Calculated properties

1. CaTe2O7 (Imma): DFT (r2SCAN) cell volume per atom 13.9 Å3/atom
2. Cs2Ba4CuZn4Ge5Si24 (I-4): DFT (r2SCAN) formation energy -0.20 eV/atom